First-principles data

Q: What does r2SCAN+rVV10 give for TaCl5 adsorbed on a full inhibitor layer of aniline (bound by aniline → C6H6N* + ½ H2; 1.9 per nm²), less one molecule per cell, on clean ruthenium (0001) surface (1.57 nm² supercell)?
A: The shortest distance from the molecule's Cl to the surface's Ru is 2.43 angstrom, the shortest distance from the molecule's Ta to the surface's Ru is 2.52 angstrom, the z(Ta, precursor) − z(top heavy atom, undisturbed layer) is 0.0 angstrom and the adsorbate net charge from Bader analysis is -0.89 e.